First-principles data

According to MVS, the (010) surface of K2PbSSe (P21/m) (10.8 Å film) has an electron affinity (EA) of 2.2 eV.
According to r²SCAN, a (1 0 0) slab of Ca2O4Sn (Pbam, #55) (14.3 Å thick film) has an electron affinity (EA) of 3.6 eV.
According to GGA-PBEsol, a (11-20) slab of ordered ZnS0.25Se0.75 (P3m1, #156) (3.9 Å thick film) has an electron affinity (EA) of 3.2 eV.
According to LDA, the (11-20) surface of MgZn2SSe2 (P3m1) (6.0 Å film) has an electron affinity (EA) of 3.9 eV.